Simulation summary

At the HSE06 level, a N vacancy next to Y substituting for Al in AlN (aluminium nitride) (charge -1, spin 1, about Cs symmetry, nucleus: N with 4 Al at 1.88 to 1.91 Å, 4.2 Å from the atom with the most spin, mean of 2 alike) (remark: the ground state is unsure) shows a ¹⁴N HFC principal value Aii (lowest in magnitude) of 5.65 MHz, a principal component of A(¹⁴N) with the second-largest magnitude of 5.76 MHz, a largest-magnitude principal value of the ¹⁴N hyperfine tensor of 8.07 MHz and a core-polarization contribution to the ¹⁴N isotropic hyperfine coupling constant of -0.56 MHz.